At the DD-PBE0 on HSE06 geometries level, the calcium-hafnium pair (CaGa–HfGa) in beta-gallia (charge +1, spin 1/2, on the Ga site with 6 O at a mean 2.00 Å and the Ga site with 6 O at a mean 2.00 Å, about C1 symmetry, nucleus: Ga with 4 O at 1.80 to 1.91 Å, 1.91 Å from the atom with the most spin) (remark: the isotropic part lacks core polarization) shows an isotropic hf interaction constant a of ⁶⁹Ga of -72.5 MHz and a dipolar hyperfine coupling T(⁶⁹Ga) (A∥ = A$_{iso}$ + 2T) of 1.89 MHz.

At the PBEsol on HSE06 geometries level, Cd on Ga's site next to Zn on Ga's site in wurtzite GaN in P63mc (charge 0, spin 1, about C1 symmetry, nucleus: Ga with 4 N at 1.93 to 1.95 Å, 1.93 Å from the atom with the most spin, mean of 2 alike) (remark: the isotropic part lacks core polarization) shows an isotropic hf interaction constant a of ⁶⁹Ga of -32.6 MHz and a dipolar hyperfine coupling T(⁶⁹Ga) (A∥ = A$_{iso}$ + 2T) of -0.70 MHz.

According to PBEsol on HSE06 geometries, the oxygen-sulfur pair (OP–SP) in zinc-blende gallium(III) phosphide (charge +1, spin 1/2, about Cs symmetry, nucleus: Ga with 4 P at 2.35 to 2.36 Å, 3.93 Å from the atom with the most spin, mean of 2 alike) (remark: this charge is never the stable one; the isotropic part lacks core polarization) has an isotropic hf interaction constant a of ⁶⁹Ga of 82.5 MHz and a dipolar hyperfine coupling T(⁶⁹Ga) (A∥ = A$_{iso}$ + 2T) of 5.02 MHz.

According to PBEsol on HSE06 geometries, the gallium-gallium pair (GaMg–GaMg) in rock-salt magnesia (charge -1, spin 1/2, about C2h symmetry, nucleus: Ga with 5 O at 2.13 to 2.44 Å, part of the defect and with the most spin, mean of 2 alike) (remark: this charge is never the stable one; the isotropic part lacks core polarization) has an isotropic hf interaction constant a of ⁶⁹Ga of 4697 MHz and a dipolar hyperfine coupling T(⁶⁹Ga) (A∥ = A$_{iso}$ + 2T) of 6.78 MHz.

According to r2SCAN on HSE06 geometries, the boron-vacancy pair (BGa–VAs) in cubic gallium(III) arsenide (charge 0, spin 1/2, about Cs symmetry, nucleus: Ga with 3 As at 2.50 to 2.62 Å and 1 Ga at 2.86 Å, 4.15 Å from the atom with the most spin, mean of 2 alike) (remark: this charge is never the stable one; rough, as it's sensitive to the k-mesh; the isotropic part lacks core polarization; in a test radical the isotropic part was over 25% off the all-electron value) has an isotropic hf interaction constant a of ⁶⁹Ga of 58.9 MHz and a dipolar hyperfine coupling T(⁶⁹Ga) (A∥ = A$_{iso}$ + 2T) of 1.79 MHz.